Simulation summary

gas-phase dissociation As(OEt)2⁻ → As(OEt)⁻ + OEt by ωB97M-V//ωB97X-D3(BJ) (remark: not checked against measurements; a structure keeps a stray imaginary mode) → dissociation energy at 0 K 3.08 eV
Nb(110) with 4.9 Cl per nm² on its terrace, etch step *NbCl4 + *Cl → NbCl5(g) (the Nb is an adatom, and takes Cl from the terrace), 1.23 nm² cell by r2SCAN+rVV10 → zero-point correction to the reaction energy (to the separated products) -0.03 eV
wurtzite-structure AlN containing 16.7 at.% beryllium and 16.7 at.% tin relative to total cations, single-domain, fully relaxed Al32Be8Sn8N48 supercell, one special quasi-random structure by r2SCAN+rVV10 (remark: not checked against measurements) → elastic constant C11 359 GPa, elastic constant C12 127 GPa, elastic constant C13 104 GPa, elastic constant C33 344 GPa, elastic constant C44 105 GPa
Cl at the (11-22)[1-100] symmetric tilt grain boundary in hcp Ru, most stable interstitial site, one solute atom per 0.95 nm² by r2SCAN (remark: this method missed its lab check) → segregation energy from a substitutional site in bulk Ru (negative if bound) 0.68 eV
reaction IrCp(CO)2(g) + 15/2 H2(g) → Ir(s) + 2 CO(g) + 5 CH4(g) by optB88-vdW//rev-vdW-DF2 (remark: this method missed its lab check, putting depositions too far uphill) → electronic reaction energy -4.86 eV, reaction free energy with each gas at 1 bar (200 °C) -3.34 eV, reaction free energy with each gas at 1 bar (300 °C) -3.24 eV, reaction free energy with each gas at 1 bar (400 °C) -3.11 eV
dissociative electron attachment to gas-phase TeO2(OH)2 forming OH⁻ and TeO2(OH) by B2GP-PLYP-D3(BJ)//ωB97X-D3(BJ) (remark: not checked against measurements) → thermochemical threshold energy at 0 K 1.06 eV
H2 adsorbed on a β-Si3N4(0001) surface terminated with 6.0 OH nm⁻² and 6.0 NH nm⁻², not dissociated, surface concentration 0.67E14 cm-2 by rev-vdW-DF2//r2SCAN+rVV10 (remark: not checked against measurements; the surface is metastable, as it has a lower form) → adsorption energy (negative if bound) -0.07 eV
clean (001) surface of C54-type TiSi2, reaction Hf(NMe2)4 → Hf(NMe2)3* + NMe2* (Hf(NMe2)4 = tetrakis(dimethylamido)hafnium) at a full inhibitor layer of butanethiol (bound by BuSH → C4H9S* + H*; 5.1 per nm²), surface cell area 1.57 nm² by r2SCAN+rVV10 (remark: not checked against measurements; a surface atom is drawn up, over an unknown barrier; from a constrained structure, not a true saddle; includes a rearrangement of the surface; other bonds change too; the inhibitors move aside, over an unknown barrier; the slab has a lower form) → transition-state energy (relative to the separated reactants) 3.10 eV, activation barrier (from the adsorbed state) 3.69 eV, shift of the transition-state energy by the inhibitor (inhibited less uninhibited surface, each at its best site) 5.92 eV
amorphous InGaZnO_x (In/Ga/Zn molar ratio 1/4/1), Ga atom (neighbours O at 1.86, 1.91, 1.92 and 2.13 Å; H at 1.83 Å; nearest metal Ga at 3.00 Å; 1.83 Å from the defect) with the most spin in its sphere at an O vacancy holding two H (charge +1; as H2; the missing O was bonded to 1 In and 2 Ga; nearest metals Ga at 2.1 Å, In at 2.5 Å, Ga at 2.6 Å, Ga at 2.9 Å and Ga at 3.4 Å) by r2SCAN (remark: a learned potential made the glass; this form is never the stable one in HSE06) → net s spin on the atom (in its PAW sphere) 0.075 electrons, net p spin on the atom (in its PAW sphere) 0.092 electrons, net d spin on the atom (in its PAW sphere) 0.014 electrons
Si, Sc_i, charge 0, spin 3/2, about Td symmetry, nucleus: Sc with 10 Si at 2.50 to 2.79 Å, part of the defect and with the most spin by PBEsol on HSE06 geometries (remark: transition-metal guests' couplings missed their lab check; the ground state is unsure; sensitive to the k-mesh; the orbital term is left out, and may be large) → isotropic ⁴⁵Sc hyperfine coupling a -8.22 MHz, axial ⁴⁵Sc hyperfine coupling b (A∥ = a + 2b) 0.00 MHz
host Hf-O bond close to the interface of an amorphous HfO2 film on amorphous InGa3Zn2O8, 3.0 Å into the amorphous HfO2 from interface 1, total charge 0, reaction: Hf-O + H2 → Hf-H + H-O by r2SCAN + transition-state theory with a kT/h prefactor (remark: one path at one site in one model; the reactants have a lower arrangement; not checked against measurements) → log10 of the zero-point-corrected forward rate per second (at 125 °C) 8.6, log10 of the zero-point-corrected forward rate per second (at 400 °C) 10.6
NiAl [Pm-3m, No. 221], freestanding 4.05 nm (110) film, 20 ML thick by PBEsol on rescaled r2SCAN geometries → density of states at the Fermi level 0.418 states/(eV atom)
hydrogenated amorphous silicon carbonitride (SiCN:H) with 39% H (modelled as Si36N22C28H54), reaction Si-C + H2 → Si-H + H-C of one molecule with one Si-C bond, at one 1.85 Å bond picked as typical, with the attacked Si bonded to 1 H, 1 N and 2 C, and the leaving C to 1 H and 3 Si at angles of 106°, 110° and 116° to the bond by PBE0-D3(BJ) on r2SCAN+rVV10 geometries (remark: barely checked against measurements; the glass is a bond-switching model; other bonds change too; probably about 0.2 eV too low, to judge by coupled cluster on molecules) → transition-state energy (relative to the free gas and the empty glass) 3.09 eV, activation barrier (from the molecule's lowest state beside the bond) 3.22 eV
BHI2 adsorbed on Mo(321) by r2SCAN+rVV10//rev-vdW-DF2 (remark: the same calculation in rev-vdW-DF2 missed its lab check on binding energies; some starts fell apart, so it may be short-lived) → harmonic free energy of adsorption at 10 Pa (200 °C) -0.28 eV, harmonic free energy of adsorption at 10 Pa (300 °C) -0.02 eV, harmonic free energy of adsorption at 10 Pa (400 °C) 0.23 eV
gaseous CHCl2I, name: dichloroiodomethane by B2GP-PLYP-D3(BJ)//ωB97X-D3(BJ) → vertical ionization energy 9.79 eV, adiabatic ionization energy 9.72 eV
V_O + H + F complex near the a-Al2O3/a-InGaZn4O7 interface, distance from interface 1 into the amorphous Al2O3: 0.2 Å by HSE06 (remark: one site in one model) → net spin moment (charge state +1) 1 μB, largest Hirshfeld spin of one atom, on H (charge state +1) 0.33 μB